DFT results

Task: estimate the DFT (PBEsol) result for the band of the antisymmetric deformation of CH3 bonded to N (12 modes per cell) at the reacting site after the step O-SiMe3* + Sn(NMe2)4 → O-Sn(NMe2)3* + SiMe3(NMe2) (earlier: SiMe3(NMe2) binds at O-H and loses NMe2 as HNMe2) on hydroxylated (101) face of α-cristobalite SiO₂ with 4.9 OH nm⁻² present as single silanols (slab model with a cell area of 1.6 nm²) (remark: not checked against measurements; the product may have lower forms).
Answer: infrared intensity per cell for polarization perpendicular to the surface 37 km/mol